famatinite Cu$_{3}$SbS$_{4}$, In$_{\mathrm{Sb}}$, 1-in-4 replacement / LDA (remark: doubtful: it includes the strain energy of another functional's geometry) / ΔE$_{sub}$: -1.35 eV
Pt$_{5}$In, (010)-cut slab, roughly 8 Å in thickness, a {110} face of the cubic parent, outermost platinum substituted with rhodium / HSE06 / calculated energy band gap: 0.00 eV
monoclinic Ti$_{2}$NbMo$_{3}$ (C2), Hf$_{\mathrm{Mo}}$ (next to 6 Mo, 4 Nb and 4 Ti), 1-in-12 replacement / PBEsol / N(E) within ~0.4 eV of E$_{F}$: 1.032 states/eV per atom
hexagonal BaAuSn (P6$_{3}$/mmc), (11$\bar{2}$0) face, d$_{slab}$ = 9.4 Å / r2SCAN / mean nearest-neighbour (NN) spacing: 2.954 Å / slab thickness d between the centres of the outermost atoms: 7.549 Å / shortest interatomic distance: 2.677 Å
tetragonal Rb$_{2}$PoBr$_{6}$ (I4/m), neutral Va$_{\mathrm{Br}}$ (3-fold site), 36-atom supercell / r2SCAN / greatest distance moved by any host atom: 0.545 Å
orthorhombic Ba$_{3}$Sr$_{4}$O$_{7}$ (Immm), P$_{\mathrm{O}}$ (site 4 of 4), 1-in-14 replacement / r2SCAN+D3(BJ) / ΔE$_{sub}$: 5.43 eV
orthorhombic Pb$_{3}$SeTe$_{2}$ (Pmmn), (100) face, d$_{slab}$ = 8.9 Å / v2-sregTM / calculated E$_{g}$^dir: 1.045 eV
SrCa3Zn2 (P4/mmm) / r2SCAN / volume: 32.0 Å³/atom
rhombohedral Tl$_{3}$AsSe$_{3}$ (R3m), neutral Se$_{\mathrm{As}}$, pure-element reservoirs, 28-atom supercell / MACE-MPA-0 (machine-learned potential) / formation energy: 0.91 eV
tetragonal Ir$_{3}$Co (I4/mmm), (100) face, d$_{slab}$ = 3.7 Å / HSE06 / net magnetization: 1.17 Bohr magnetons per atom
rhombohedral Al$_{4}$Zr$_{2}$C$_{5}$ (R$\bar{3}$m), Bi$_{\mathrm{Zr}}$, 1-in-6 replacement / r2SCAN / ΔE$_{sub}$: 7.32 eV
InBi (P4/nmm), Lu substituting for In, 6.25% Lu / PBEsol / N(E) within ~0.4 eV of E$_{F}$: 0.405 states/eV per atom